DFT results

r²SCAN gives Mn3Hf2Ge (P63/mmc, No. 194) a magnetic moment of 0.00 μB per atom.
r²SCAN gives alpha-PbO2-type zinc fluoride a shear modulus of 36 GPa and a Young's modulus of 96 GPa. When ZnF2 (P42/mnm) is measured, the shear modulus is 39.4 GPa.